Simulation summary

Task: estimate the r2SCAN result for a (103)-oriented Pt2IrGa surface (P4/nmm).
Answer: surface formation energy 1.53 J m-2

Q: What does r2SCAN give for the (103) surface of SrNi2As2 (I4/mmm) (no spin)?
A: The surface formation energy is 0.61 J m-2.

Q: What does r2SCAN give for a (310)-oriented CsCl-type YMg surface?
A: The surface formation energy is 1.11 J m-2.

Task: estimate the r2SCAN result for a (201)-oriented RaPtP surface (P213).
Answer: surface formation energy 0.65 J m-2

Q: What does r2SCAN give for the (11-22) surface of Hg3Te2 (P-3m1)?
A: The surface formation energy is 0.01 J m-2.

Task: estimate the PBE result for a (10-11)-oriented BaAgGe surface (P63/mmc).
Answer: surface formation energy 0.62 J m-2

Q: What does r²SCAN+rVV10 give for a (100)-oriented Cs3ScAs2 surface (Ibam)?
A: The surface formation energy is 0.20 J m-2.

Q: What does r2SCAN give for a (110)-oriented Pt7Si3 surface (Im-3m) (different surface termination) (remark: perhaps lowered by a distortion)?
A: The surface formation energy is 1.14 J m-2.